Q: What does PBE+D3(BJ) give for the Ga2Al3P2As3 (100) surface (space group Imm2, #44) (4.0 Å film)?
A: The EA is 3.67 eV.

Q: What does MACE-MPA-0 (machine-learned potential) give for the niobium hafnium vanadium oxide NbHfV2O8 (space group C222, #21)?
A: The highest zone-center phonon frequency of the computed cell is 757.0 cm-1.

Q: What does DFT-LDA give for Ti2SiGe (space group C2/m, #12)?
A: The average DOS within approximately ±0.4 eV of the Fermi level is 0.612 states/eV per atom.

Q: What does PBE+D3(BJ) give for the neutral point defect V_Br (site 2 of 4) in hafnium zirconium bromide HfZrBr8 (space group P2, #3) (30-atom cell)?
A: The net spin magnetization integrated over the cell is 1 μB and the highest spin magnetic moment among all atomic sites is 0.328 μB.

Q: What does PW91 give for the point defect Pb_Li (3-fold site) in lithium hafnium tungsten oxide Li2HfWO6 (space group R3, #146) (1 in 8)?
A: The calculated maximum gap around the Fermi energy is 2.041 eV and the calculated energy gap between occupied and unoccupied states is 0.000 eV.

Q: What does PBEsol+D3 give for the indium gallium nitride In3GaN4 (space group R3m, #160)?
A: The calculated energy gap between occupied and unoccupied states is 0.000 eV.

Q: What does PBE0@PBE give for an ultrathin sheet of Hf3S4Se2 (space group C2/m, #12) (1 layer)?
A: The valence band maximum below the vacuum level is 6.66 eV.

Task: estimate the DFT-LDA result for V5B2Si T2 phase.
Answer: average DOS within approximately ±0.4 eV of the Fermi level 0.490 states/eV per atom

Q: What does revPBE give for the Ni2GeSi (100) surface (space group P21, #4) (4.7 Å film) (remark: doubtful: it includes the strain energy of another functional's geometry)?
A: The surface formation energy is 0.69 J/m².

Task: estimate the DFT-LDA result for an ultrathin sheet of tungsten sulfide WS2.
Answer: valence band maximum below the vacuum level 6.07 eV

Task: estimate the GGA-PBE result for the iron nickel boride FeNiB2 (space group Pmc21, #26).
Answer: cell volume per atom 7.9 Å³/atom

Q: What does GGA-PBEsol give for the (010) surface of Rb4PdPtC4 (space group C2/m) (8.0 Å film)?
A: The surface formation energy is 0.37 J/m².

Task: estimate the PBE+D3(BJ) result for the CuPt-ordered GaAlAs2 (11-20) surface (space group R3m, #160) (4.1 Å film).
Answer: valence band maximum below the vacuum level 5.42 eV

Task: estimate the GGA-PBEsol result for the scandium tantalum oxide ScTaO4 (space group I41/a, #88) (remark: doubtful: it includes the strain energy of another functional's geometry).
Answer: formation energy per atom -3.23 eV atom⁻¹

Task: estimate the GGA-PBEsol result for TiNbCN (space group R3m, #160) (remark: doubtful: it includes the strain energy of another functional's geometry).
Answer: formation energy per atom -1.22 eV atom⁻¹

Q: What does WC give for Pb4Te3Se (space group Pm-3m, #221)?
A: The calculated energy band gap is 0.22 eV.

Q: What does PET-OMat-S (machine-learned potential) give for the FeB-type TiSi (010) surface (7.2 Å film)?
A: The surface formation energy is 1.87 J/m².

Task: estimate the GGA-PBE result for the point defect Si_As in tetragonal Mn2As (space group P4/nmm, #129) (1 in 8).
Answer: cell length a 3.597 Å, length of lattice vector c 6.328 Å, average nearest-neighbor distance at the 9-coordinate dopant site 2.437 Å and change in average atomic volume -0.575 %

Q: What does GLLB-SC give for the HfSiC2 (11-20) surface (space group P3m1, #156) (6.7 Å film)?
A: The calculated E_g^dir is 2.597 eV.

Q: What does PET-OMat-S (machine-learned potential) give for the (100) surface of CrCo2 (space group I4/mmm) (9.8 Å film)?
A: The surface formation energy is 2.80 J/m².

Q: What does GGA-PBE give for the titanium niobium silicide TiNbSi2 (space group Immm, #71)?
A: The cell volume per atom is 15.3 Å³/atom.

Q: What does PBEsol+D3(BJ) give for the Al2PAs (11-20) surface (space group R3m, #160) (13.8 Å film)?
A: The calculated energy band gap is 0.79 eV.

Task: estimate the vdW-DF-cx result for the rock-salt NiO (001) surface (8.4 Å film) (remark: not the ground state).
Answer: electron work function 4.34 eV
Experimentally, NiO (Fm-3m) has a work function of 4.87 eV (Richardson constant A = 9.1e-2 A/cm2/K2, thermionic emission).

Q: What does GGA-PBE give for the point defect Mn_Ta in tantalum niobium carbide Ta2NbC3 (space group Immm, #71) (10% Mn)?
A: The cell length a is 3.157 Å, the b-axis length is 4.467 Å, the length of lattice vector c is 9.474 Å, the average nearest-neighbor distance at the 6-coordinate dopant site is 2.191 Å and the change in average atomic volume is -0.944 %.

Q: What does GGA-PBE give for the calcium beryllium phosphide CaBe2P2 (space group C2/m, #12) (remark: doubtful)?
A: The mean electronic dielectric constant ε_∞ is 9.592 and the directionally averaged long-wavelength refractive index is 3.097.

Q: What does r2SCAN+rVV10 give for the neutral point defect V_Li (6-fold site) in lithium chromium oxide Li2CrO4 (space group Cmcm, #63) (28-atom cell)?
A: The calculated maximum gap around the Fermi energy is 2.574 eV and the calculated energy gap between occupied and unoccupied states is 0.000 eV.

Q: What does GGA-PBEsol give for the (110) surface of Co-Mn compound CoMn (space group Pm-3m, #221) (7.9 Å film)?
A: The electron work function is 4.80 eV.

Task: estimate the GGA-PBEsol result for the neutral point defect Cd_Ag in Mg-Ag-Cd compound MgAg2Cd (space group Fm-3m, #225) (32-atom cell).
Answer: average DOS within approximately ±0.4 eV of the Fermi level 0.264 states/eV per atom

Task: estimate the SevenNet-l3i5 (machine-learned potential) result for MnFeNi (space group P3m1) (remark: without LO-TO splitting).
Answer: highest optical phonon frequency at Γ 411 cm-1

Q: What does GGA-PBEsol give for the point defect Mn_Zn (site 2 of 2) in magnesium cadmium zinc oxide MgCdZn4O6 (space group Pmm2, #25) (1 in 8)?
A: The substitution energy is 0.38 eV.

Task: estimate the SevenNet-l3i5 (machine-learned potential) result for O substituting for N (site 3 of 5) in Sc3InN4 (space group Pmmm) (1 in 16).
Answer: substitution energy -2.83 eV

Task: estimate the GGA-PBEsol result for the cuprite-type Ag2O (111) surface (5.4 Å film).
Answer: surface formation energy 0.61 J/m²